Computed values

cubic Nb-Mo compound NbMo15 (space group Pm-3m) | r2SCAN | atomic volume: 15.8 Å³/atom
orthorhombic barium palladium silicide (BaPdSi2) (space group Cmcm) | r2SCAN | reflectivity at 450 nm: 35 % | reflectivity at 550 nm: 40 % | reflectivity at 633 nm: 48 % | reflectivity at 650 nm: 49 %
cubic chromium platinum boride (Cr2Pt6B) (space group Fm-3m) | r2SCAN | shear modulus: 51.4 GPa | Young modulus: 143 GPa | Poisson's ratio ν: 0.39 | ρ: 16.4 g/cc | bulk modulus B: 221 GPa | universal anisotropy index A^U: 0.00
tetragonal YAc(AsO4)2 (space group I-4) | HSE06 | theoretical smallest valence-to-conduction band separation at the same k-point: 5.87 eV | theoretical band gap in the presence of spin-orbit coupling: 5.79 eV | theoretical lowest direct energy gap with spin–orbit effects: 5.79 eV
orthorhombic Ca-Pd-Pt compound Ca2PdPt2 (space group Immm) | r2SCAN | λ_dip (reflectance): 510 nm | reflectance at the local minimum of the reflection spectrum: 41 %
orthorhombic Ni-Cu-Zn compound Ni2Cu3Zn3 (space group Pmmm) | r2SCAN | reflectivity at 450 nm: 59 % | reflectivity at 550 nm: 62 % | reflectivity at 633 nm: 60 % | reflectivity at 650 nm: 59 %
SrInUBr6 (space group P-31c) | r²SCAN+U | per-atom electron population of the occupied Br(4p) states: 5.5 | occupied Br 4p band centre relative to the VBM: -3.32 eV
monoclinic C4H11N2O6P (space group P21) | r²SCAN+rVV10 | splitting of the top two valence bands: 0.02 eV
K2UZrO6 (space group Fm-3m) | r2SCAN | electron density-of-states effective mass: 46 m_0 | effective conduction band density of states (300 K): 7.8e+21 cm⁻³ | splitting between the lowest and second-lowest conduction bands: 0.48 eV | hole effective mass m_h*: 2.8 m_0 | hole DOS mass m_dh: 26 m_0 | hole effective density of states (Nv) at 300 K: 3.3e+21 cm⁻³
orthorhombic CuSe2O5 (space group Pbcn) | r2SCAN | hole effective mass along the b axis: 4.6 m_0 | effective mass of holes in the a direction: 11 m_0 | hole effective mass along the c axis: 28 m_0
monoclinic ordered CuIn0.5Al0.5SeS (space group C2) | r2SCAN | magnitude of C_Q(Al): 1.19 MHz | frequency of the uppermost Al NQR line: 0.357 MHz | EFG V_zz (Se): 12.9 ×10²¹ V/m² | (V_xx − V_yy)/V_zz at the Se site: 0.93 | EFG V_zz (S): -5.55 ×10²¹ V/m² | (V_xx − V_yy)/V_zz at the S site: 0.79
hexagonal ordered YAgGe0.5Si0.5 (space group P-6m2) | r2SCAN | N(E_F): 0.23 per eV per atom